r2SCAN shifted to the HSE06 gap run on AgAsTeO₆ (No. 163) finished: n(E ⊥ c) at 589 nm = 2.04, refractive index for 589 nm light polarised parallel to the c-axis = 1.97
r2SCAN meta-GGA run on Ca₂MgPt₂ (No. 71) finished: bulk modulus B0 = 75 GPa
r2SCAN meta-GGA run on Ba₂Ru₂Ge₂N (No. 12) finished: electric field gradient Vzz at Ba = -4.49 ×10²¹ V/m², asymmetry parameter η of the Ba EFG tensor = 0.75, absolute value of eQV_zz/h at the barium nucleus = 25.6 MHz, highest Ba NQR frequency = 14.0 MHz, electric field gradient Vzz at Ru = 1.31 ×10²¹ V/m², asymmetry parameter η of the Ru EFG tensor = 0.85
r2SCAN+U run on GdAg₂FeO₄ (No. 164) finished: cell volume per atom = 14.9 A^3/atom
r2SCAN+rVV10 run on La4BiSb2 (I-42d) finished: cell volume per atom = 33.0 A^3/atom
GW (G₀W₀@r2SCAN) run on GeAs4Se7 (P-3m1) finished: calculated minimum vertical gap between the valence and conduction bands = 0.68 eV, Z_VBM = 0.76, Z_CBM = 0.76, calculated band gap including spin-orbit coupling = 0.61 eV, calculated direct band gap with SOC = 0.63 eV
r2SCAN+rVV10 shifted to the HSE06 gap run on CsBaTaS₄ (No. 11) finished: long-wavelength index of refraction = 2.11, optical dielectric constant = 4.46, RI at 589 nm = 2.21, optical birefringence (λ → ∞) = 0.056, Δn at 589 nm = 0.068, νd = 15
r2SCAN meta-GGA run on PbEuZr₂O₆ (No. 44) finished: density-of-states mass of conduction electrons = 0.53 m_0, Nc at 300 K = 9.6e+18 cm⁻³, energy distance to the next-lowest conduction band with the same spin orientation = 0.22 eV, energy separation to the opposite-spin conduction band minimum = 0.11 eV, effective mass of a hole (m*h) = 42 m_0, m*_DOS,h = 22 m_0
r2SCAN+rVV10 run on K3LiPa3Se8 (R-3m) finished: mean Bader basin volume V_Bader of K = 22.1 Å³, mean Bader basin volume V_Bader of Li = 4.3 Å³, mean Bader basin volume V_Bader of Pa = 21.6 Å³, mean Bader basin volume V_Bader of Se = 40.2 Å³
r2SCAN+U shifted to the HSE06 gap run on CrPaSiO₆ (No. 163) finished: long-wavelength index of refraction = 2.12, optical dielectric constant = 4.51, RI at 589 nm = 2.18, optical birefringence (λ → ∞) = 0.159, Δn at 589 nm = 0.169, νd = 29
r2SCAN meta-GGA run on ordered CuAlTe₀.₅Se₁.₅ (No. 5) finished: energy separation between the two highest valence bands = 0.05 eV
r2SCAN+rVV10 run on C₁₃H₁₂ClN₃O₃S (No. 2) finished: density-of-states mass of conduction electrons = 7.1 m_0, Nc at 300 K = 4.7e+20 cm⁻³, energy separation to the next conduction band = 0.08 eV, effective mass of a hole (m*h) = 34 m_0, m*_DOS,h = 16 m_0, effective density of states at the valence band edge at 300 K = 1.6e+21 cm⁻³